Computed values

Within hybrid DFT (HSE06), the (110) surface of Ta2Mo in I4/mmm (6.8 Å film) is found to have a WF of 4.78 eV.
Within hybrid DFT (HSE06), the (100) surface plane of LaAg2Al2 in P4/nmm, no. 129 (t_film = 13.2 Å) is found to have a WF of 3.77 eV.